gas-phase dissociation AsCl2(SMe)⁺ → AsCl(SMe) + Cl⁺; ωB97M-V//ωB97X-D3(BJ) (remark: not checked against measurements); dissociation energy D_0: 7.04 eV
gas-phase dissociation Ta(O)Me3⁺ → Ta(O)Me2 + CH3⁺; ωB97M-V//ωB97X-D3(BJ) (remark: not checked against measurements); dissociation energy D_0: 3.64 eV
gas-phase dissociation BMeI⁺ → BI⁺ + CH3; ωB97M-V//ωB97X-D3(BJ) (remark: not checked against measurements); dissociation energy D_0: 5.85 eV
gas-phase dissociation Mo(iPrCp)⁺ (rearranged) → Mo + iPrCp⁺ (rearranged); ωB97M-V//ωB97X-D3(BJ) (remark: not checked against measurements); dissociation energy D_0: 3.90 eV
gas-phase dissociation GeMe2(CF3)⁺ → GeMe2 + CF3⁺; ωB97M-V//ωB97X-D3(BJ) (remark: not checked against measurements; a structure keeps a stray imaginary mode); dissociation energy D_0: 3.83 eV
gas-phase dissociation GeH2Me2⁺ → GeH2Me + CH3⁺; ωB97M-V//ωB97X-D3(BJ) (remark: not checked against measurements); dissociation energy D_0: 3.49 eV
gas-phase dissociation GaCl2(OiPr)⁻ → GaCl2 + OiPr⁻; ωB97M-V//ωB97X-D3(BJ) (remark: not checked against measurements); dissociation energy D_0: 3.49 eV
gas-phase cleavage of the parent ion TaOBr⁺ into the fragment ion TaBr⁺ and atomic O; ωB97M-V//ωB97X-D3(BJ) (remark: not checked against measurements); dissociation energy D_0: 7.39 eV
formation of the O⁺ fragment ion from gaseous CF$_3$CO⁺ by neutral loss of CF$_3$C, parent molecule: trifluoroacetyl radical; ωB97M-V//ωB97X-D3(BJ) (remark: not checked against measurements; unsure, as CCSD(T) disagrees); dissociation energy D_0: 13.30 eV
the gas-phase dissociation CoCp(CNMe)⁻ → CoCp + CNMe⁻ (as loosely held pieces), CNMe: methyl isocyanide; ωB97M-V//ωB97X-D3(BJ) (remark: not checked against measurements; far from the other functionals; spin-contaminated); dissociation energy D_0: 2.52 eV
gas-phase dissociation guan⁻ → (CH3)2NCNCH(CH3)2 + NiPr⁻, parent molecule: the neutral radical of the N,N'-diisopropyl-2-dimethylamidoguanidinato ligand; ωB97M-V//ωB97X-D3(BJ) (remark: not checked against measurements); dissociation energy D_0: 5.08 eV
formation of the F⁺ fragment ion from gaseous CF$_3$NO⁺ by neutral loss of CF$_2$NO, parent molecule: trifluoronitrosomethane; ωB97M-V//ωB97X-D3(BJ) (remark: not checked against measurements); dissociation energy D_0: 11.86 eV
formation of the Cl⁺ fragment ion from gaseous WHCl$_3$⁺ by neutral loss of WHCl$_2$; ωB97M-V//ωB97X-D3(BJ) (remark: not checked against measurements); dissociation energy D_0: 8.94 eV
gas-phase cleavage of the parent ion ReO$_3$Cl⁺ into the fragment ion ReO$_3$⁺ and atomic Cl; ωB97M-V//ωB97X-D3(BJ) (remark: not checked against measurements); dissociation energy D_0: 2.88 eV
cleavage of free BCl$_2$(NCO)⁺ into BCl$_2$ and NCO with the charge remaining on BCl$_2$; ωB97M-V//ωB97X-D3(BJ) (remark: not checked against measurements); dissociation energy D_0: 1.74 eV
formation of the F⁺ fragment ion from gaseous TiF$_2$Cl⁺ by neutral loss of TiFCl; ωB97M-V//ωB97X-D3(BJ) (remark: not checked against measurements); dissociation energy D_0: 14.21 eV